clean Cu(100), surface Cu atom (bonded to 8 Cu, and to C and Mo of the adsorbate; 0.1 Å above the adsorbate-free surface's top heavy atom; one of 4 alike) beside reacted Mo(CO)6 (split into C5MoO5 (on Cu) and CO (on Cu)), adsorbate coverage of 0.99 per nm²; r2SCAN on r2SCAN+rVV10 geometries (remark: other products may be lower); atoms-in-molecules (AIM) charge on Cu in the ground state 0.04 e; Bader charge of Cu with the core hole (hole charge included) 0.53 e